DFT results

Within MACE-MPA-0 (machine-learned potential), L10 NiFe (at 6 GPa) is found to have a lowest optical phonon at the zone centre (negative if imaginary) of 179.2 cm⁻¹.

wurtzite InP (P63mc) (-1% biaxial strain in the (0001) plane) was studied in Vashishta (force field), where its lowest optical phonon at the zone centre (negative if imaginary) equals 76.73 cm⁻¹.

orthorhombic Na2MgSe2 (Ibam) was studied in PET-OMat-S+D3(BJ) (machine-learned potential), where its lowest optical phonon at the zone centre (negative if imaginary) equals 42.33 cm⁻¹.

orthorhombic TiAl3 (Cmmm) was studied in PBEsol, where its lowest optical phonon at the zone centre (negative if imaginary) equals 95.17 cm⁻¹.

Within MACE-MPA-0 (machine-learned potential), cubic AgCo2Sn (F-43m) is found to have a lowest optical phonon at the zone centre (negative if imaginary) of 55.02 cm⁻¹.

Within PBEsol, cubic ordered GaAs0.75P0.25 (P-43m) (on the lattice of In4As3P) (remark: doubtful: the pseudopotential, basis or grid may have caused an error) is found to have a lowest optical phonon at the zone centre (negative if imaginary) of 134.4 cm⁻¹.

Within PBE, trigonal RbAu3Se2 (P-3m1) (+0.75% uniaxial strain along [0001]) is found to have a lowest optical phonon at the zone centre (negative if imaginary) of 25.20 cm⁻¹, a mean electronic relative permittivity of 5.652 and a long-wavelength refractive index (mean over directions) of 2.377.

Within PBEsol, tetragonal ZnSnSb2 (I-42d) is found to have a lowest optical phonon at the zone centre (negative if imaginary) of 42.80 cm⁻¹.

trigonal ordered InTe0.25Se0.5S0.25 (P3m1) was studied in SevenNet-l3i5+D3(BJ) (machine-learned potential), where its lowest optical phonon at the zone centre (negative if imaginary) equals 17.00 cm⁻¹.

hexagonal-diamond Ge (P63/mmc) (-1.6% biaxial strain in the (10-10) plane) was studied in Tersoff (force field), where its lowest optical phonon at the zone centre (negative if imaginary) equals 108.8 cm⁻¹.

MgZnO2 (Pmc21) (+3% uniaxial strain along [100]) was studied in rigid-ion Morse (force field), where its lowest optical phonon at the zone centre (negative if imaginary) equals 104.1 cm⁻¹.

Within PET-OMat-S (machine-learned potential), SnSi11 (P-4m2) (+1% biaxial strain in the (001) plane) is found to have a lowest optical phonon at the zone centre (negative if imaginary) of 68.05 cm⁻¹.

Within MACE-MPA-0+D3(BJ) (machine-learned potential), TiYAl2O6 (Imm2) is found to have a lowest optical phonon at the zone centre (negative if imaginary) of -140.7 cm⁻¹.

Within LDA, a two-dimensional crystal of GaBCO is found to have a lowest optical phonon at the zone centre (negative if imaginary) of 123.1 cm⁻¹.

rhombohedral Pb2SnTiO6 (R3m) was studied in SevenNet-l3i5 (machine-learned potential), where its lowest optical phonon at the zone centre (negative if imaginary) equals -73.46 cm⁻¹.

rhombohedral ordered Ca4Zn0.5Cd0.5O5 (R-3m) was studied in MACE-MPA-0 (machine-learned potential), where its lowest optical phonon at the zone centre (negative if imaginary) equals 43.11 cm⁻¹.

W2Ta (Fmmm) was studied in PBEsol, where its lowest optical phonon at the zone centre (negative if imaginary) equals 119.5 cm⁻¹.

Within SevenNet-0 (machine-learned potential), tetragonal ordered InP0.2As0.8 (I-4) (+1% biaxial strain in the (001) plane) is found to have a lowest optical phonon at the zone centre (negative if imaginary) of 58.88 cm⁻¹.

Within PBE, marcasite FeS2 (-1% biaxial strain in the (001) plane) is found to have a lowest optical phonon at the zone centre (negative if imaginary) of 204.2 cm⁻¹.

Within PBEsol, cubic Ba3NAs (Pm-3m) (+1% uniaxial strain along [111]) is found to have a lowest optical phonon at the zone centre (negative if imaginary) of -227.6 cm⁻¹.

Within PBEsol, a two-dimensional crystal of AsSbSeTe2 is found to have a lowest optical phonon at the zone centre (negative if imaginary) of 51.15 cm⁻¹.

Within PBEsol, trigonal InGaAlP3 (P3m1) (+2% biaxial strain in the (0001) plane) is found to have a lowest optical phonon at the zone centre (negative if imaginary) of 57.54 cm⁻¹.

Zr2TiN3 (C2/m) was studied in PET-MAD-S 1.6 (machine-learned potential), where its lowest optical phonon at the zone centre (negative if imaginary) equals 138.1 cm⁻¹.

Within PET-MAD-S 1.6 (machine-learned potential), rhombohedral ZrGe2N4 (R3m) is found to have a lowest optical phonon at the zone centre (negative if imaginary) of 95.97 cm⁻¹.